1. aluminium nitride, +3% shear strain between [1-100] and [11-20]: DFT (PBEsol) calculated bandgap energy 4.1 eV [observed: unstrained AlN (wurtzite, P63mc): band gap 6.1 eV (0 K)]
2. rhombohedral GeSb₂S₄ (space group R3m): DFT-LDA (remark: doubtful: it includes the strain energy of another functional's geometry) formation enthalpy -0.4 eV per atom
3. monoclinic C₁₄H₂₄N₂NiO₁₅P₄ (space group C2/c), at 0.5 GPa: r²SCAN+rVV10 calculated bandgap energy 3.0 eV
4. trigonal CrTe₃Se₈ (space group P-3m1): r²SCAN+rVV10 formation enthalpy -0.2 eV per atom
5. monoclinic Ga₂AlP₃ (space group Cm), +2% biaxial strain in the (010) plane: PBE0@PBE calculated smallest direct gap 2.868 eV
6. trigonal Cd₂ZnS₂Te (space group P3m1), -1.5% uniaxial strain along [1-100]: DFT (PBEsol) energy relative to the unstrained structure 0.854 meV per atom, uniaxial stress σ (positive in tension) -0.682 GPa
7. monoclinic Ca₂Ti₂SnO₈ (space group C2/m), +1.5% uniaxial strain along [001]: DFT-LDA (remark: doubtful) CBM effective mass 2.06 mₑ
8. tetragonal MgZn₄STe₄ (space group I-4m2): DFT (PBEsol) V/N 27 Å3/atom
9. LaYO2Te (space group I4mm), -0.8% biaxial strain in the (001) plane: DFT (PBEsol) hole effective mass (harmonic mean over directions) 0.447 mₑ, energy relative to the unstrained structure 1.503 meV per atom, mean in-plane stress σ∥ (positive = tensile) -1.516 GPa
10. rhombohedral NaLi₃Au₄Br₈ (space group R-3m), -1.2% biaxial strain in the (0001) plane: vdW-DF2 energy relative to the unstrained structure 0.784 meV per atom, mean in-plane stress σ∥ (positive = tensile) -0.366 GPa
11. Co2BiO6 (space group P-31m): r²SCAN+rVV10 calculated bandgap energy 0.0 eV
12. rhombohedral ordered Zr₀.₂₅Ti₀.₇₅S₂ (space group R-3m): rVV10 isotropic shear modulus μ (Hill approximation) 16.62 GPa, VRH Young's modulus 43.71 GPa, elastic stiffness coefficient c11 131.2 GPa, elastic stiffness coefficient c12 28.85 GPa, elastic stiffness coefficient c13 12.26 GPa, elastic stiffness coefficient c33 42.18 GPa
13. O3-lithium chromite, +1.6% uniaxial strain along [0001], other dimensions held: HSE03 (remark: not the ground state) calculated bandgap energy 3.8 eV
14. trigonal Co₆N (space group P-31m), spins ferromagnetic: WC magnetization M 1.1 μ_B/atom
15. orthorhombic RbCuMgS₂ (space group Cmme): r2SCAN meta-GGA (remark: doubtful) hole effective mass (harmonic mean over directions) 1.039 mₑ
16. cubic ZrCo₅ (space group F-43m), -3.6% uniaxial strain along [111], other dimensions held: DFT (PBEsol) average nearest-neighbor distance 2.403 Å, shortest bond length from Zr to its first coordination sphere 2.686 Å, longest Zr bond length in the first coordination shell 2.849 Å